Calculated properties

r²SCAN+rVV10 gives Ba5Sb3Cl (P6_3/mcm, No. 193) an absolute value of the nuclear quadrupole coupling constant of chlorine of 1.55 MHz and a highest zero-field quadrupole resonance frequency of the Cl nuclei of 0.776 MHz. r2SCAN gives SrHf2F10 (C2/c) an absolute value of the nuclear quadrupole coupling constant of hafnium of 873 MHz and a highest zero-field quadrupole resonance frequency of the Hf nuclei of 185 MHz. r2SCAN predicts that MgHfF6 (R-3, No. 148) has an absolute value of the nuclear quadrupole coupling constant of hafnium of 27.5 MHz, a highest zero-field quadrupole resonance frequency of the Hf nuclei of 5.90 MHz, a F-site V_zz of 5.79 ×10²¹ V/m² and a F-site field-gradient asymmetry parameter of 0.05. r²SCAN+rVV10 predicts that RbLaSeS (R3m, No. 160) has an absolute value of the nuclear quadrupole coupling constant of lanthanum of 27.5 MHz, a highest zero-field quadrupole resonance frequency of the La nuclei of 5.88 MHz, a Se-site V_zz of 0.97 ×10²¹ V/m², a Se-site field-gradient asymmetry parameter of 0.00, a S-site V_zz of 0.157 ×10²¹ V/m² and a S-site field-gradient asymmetry parameter of 0.00.